First-principles data

With DFT-PBEsol, we obtain for Zn4SnGeSi2N8 (P1) a hole mass (harmonic mean over directions) of 0.639 m_e and an energy of mixing from Zn2GeSiN4 and Zn2SnSiN4 in the Pc structure of 0.738 meV/atom.
Calculations on Al3GaSbAs3 (R3m) with optB88-vdW (remark: doubtful: it includes the strain energy of another functional's geometry) yield an energy of mixing from Al4SbAs3 and Ga4SbAs3 in the P-43m structure of 2.569 meV/atom.
Calculations on Ge2Sn6PO15 (Pmm2) with SCAN yield a largest spin moment on one atom of 0.400 μB.
Calculations on the (100) surface plane of SiHfO4 (P4/nbm) (10.1 Å film) with DFT-r2SCAN (remark: doubtful: it includes the strain energy of another functional's geometry) yield a surface energy of 0.95 J/m².
Calculations on NbC (P63/mmc) with DFT-PBEsol yield a density of states within about 0.2 eV of the Fermi level of 0.231 states/eV per atom.
With r2SCANh, we obtain for the (100) surface of monoclinic InGaO3 (C2/m) (6.4 Å film) a calculated band gap of 3.45 eV. Measurements on bulk InGaO3 (β-Ga2O3 type, C2/m) find a band gap of 3.3 eV (approximate).
With MACE-MPA-0+D3(BJ) (machine-learned potential), we obtain for V_Se^{×} in TiSnS3Se (P3m1) (24-atom cell, from the pure elements) a formation energy of 1.34 eV.
Calculations on CoNiF4 (Cmmm) with DFT-PBE yield a volume of 11.8 Å³ per atom.